DFT results

r2SCAN gives zinc-blende InSb [F-43m, no. 216] a calculated Vickers hardness (empirical relation) of 3.390 GPa, a speed of sound (longitudinal, polycrystalline) of 3.628 km s⁻¹, a speed of sound (shear waves, polycrystal) of 2.008 km s⁻¹ and a θ$_{D}$ from the mean sound velocity of 203.1 K. As measured, it has a Vickers hardness of 2.2 GPa (sphalerite, 50 g load), a longitudinal speed of sound of 3.4 km/s, a transverse speed of sound of 1.91 km/s (293 K) and a Debye temperature of 202 K.
PET-OMAD-S (machine-learned potential) predicts that SC16 GaAs [Pa-3] has a calculated Vickers hardness (empirical relation) of 5.741 GPa, a speed of sound (longitudinal, polycrystalline) of 4.388 km s⁻¹, a speed of sound (shear waves, polycrystal) of 2.572 km s⁻¹ and a θ$_{D}$ from the mean sound velocity of 308.2 K. In the lab, GaAs (F-43m) shows a Knoop hardness of 750 kgf/mm² (300 K), a longitudinal speed of sound of 5.24 km/s, a transverse speed of sound of 3.35 km/s (300 K) and a Debye temperature of 350 K.